Calculated properties

1. α-quartz silicon dioxide (P3221), H interstitial defect neighboring N incorporated on the O sublattice (H_i–N_O), net magnetization 1 μB (q = -1), 0 μB (q = -2), metastable geometry for q = -2: r²SCAN (remark: one charge is never the lowest (negative U); the pair isn't bound at some charges; one vibration describes it poorly; from an extrapolated curve; such values missed their lab check) S_HR in charge state -2, from the geometry of charge state -1 53
2. m-hafnium dioxide, H interstitial defect neighboring a missing Hf atom (H_i–v_Hf), net magnetization 0 μB (q = +1), 1 μB (q = 0), metastable geometry for q = 0: HISS (remark: a lower electronic state was found; one vibration describes it poorly; such values missed their lab check) S_HR in charge state +1, from the geometry of charge state 0 39, effective vibrational energy ħΩ of the charge +1 state along the +1/0 configuration coordinate 70 meV, S_HR in charge state 0, from the geometry of charge state +1 140, effective vibrational energy ħΩ of the charge 0 state along the +1/0 configuration coordinate 30 meV